Calculated properties

Q: What does r2SCAN+rVV10 give for AlMe2Cl adsorbed on fluorinated α-Al2O3(0001), with 15.3 bridging F per nm² (coverage 0.73 per nm², intact)?
A: The shortest non-bonded adsorbate Al to surface F distance is 2.81 Å.